## ordered Hf0.5Zr0.5SnSe4 (P-1)
HSE06+D3(BJ) results
V/N: 24.8 Å³ per atom

## Nb2Se6Ti, sheet
r2SCAN+rVV10 results
work function: 5.18 eV